Computed values

According to ωB97M-V//ωB97X-D3(BJ), gaseous In(iPr) (name: isopropylindium) (remark: not checked against measurements) has an adiabatic ionization energy of 6.63 eV.